Pd2Se3 in Pmmn, orthorhombic; r²SCAN+rVV10; volume: 23.7 A^3/atom
ordered Mg0.5Hg0.5GeP2 in I-4, tetragonal; HSE06; calculated bandgap energy: 1.77 eV
Ga4SnSb2S in I-42m, tetragonal, (101) slab; r²SCAN+rVV10; surface energy per unit area: 0.69 J m⁻²
Zr3TlO in Cmcm, orthorhombic; r2SCAN; modulus of rigidity (G): 47 GPa; elastic modulus: 127 GPa
CuHg2GaS4 in Cm, (001) surface; r2SCAN; surface energy per unit area: 0.29 J m⁻²
AlSiSe3 in P-31m, trigonal; ensemble Monte Carlo (on r²SCAN's valleys corrected by HSE06); drop in electron drift velocity from its peak to its value at twice the peak field: 32 %; electron v_d,max: 1.46 10⁷ cm/s; field strength at which the electron drift velocity rises to 90% of its maximum: 28 kV/cm; μ_e along the field (Monte Carlo): 670 cm2/V·s; threshold field E_th for peak electron velocity: 38 kV/cm; ensemble-averaged electron energy at a field strength of 100 kV/cm: 0.364 eV
CuV2O6 in P-1, triclinic, start: r²SCAN; G₀W₀@r²SCAN; G₀W₀(r²SCAN) bandgap: 2.61 eV; minimum direct quasiparticle gap within a single spin channel (G_0W_0, r²SCAN starting point): 2.99 eV; CBM exchange splitting ΔE_ex (G₀W₀/r²SCAN): 0.92 eV; valence band edge spin splitting (G0W0 on r2SCAN): 0.31 eV
Ag2SnTe2Se in Cmc21; r²SCAN+rVV10; E_f: -0.15 eV/atom
MgAl2SiN4 in I-42m, tetragonal; rev-vdW-DF2; calculated bandgap energy: 3.25 eV
Sc4CoZn3 in Im-3m; r2SCAN; magnetic moment: 0.00 μB per atom
MnCuAl2 in I4/mmm, tetragonal; r2SCAN; plasma frequency anisotropy ω_p,mid/ω_p,max along the principal axes: 1; flat-surface solar absorptance: 40 %; T_vis (daylight, 200 nm thick film): 0.00 %; localised surface plasmon Q factor (−ε_1/ε_2) for 555 nm light: 0.04; reflectivity at 555 nm: 59 %; polarization contrast in reflectance at 555 nm: 15 points
Y2SbSe in Pmmn, orthorhombic; anisotropic Eliashberg theory in r²SCAN; anisotropic Migdal–Eliashberg critical temperature T_c calculated with r²SCAN: 0.3 K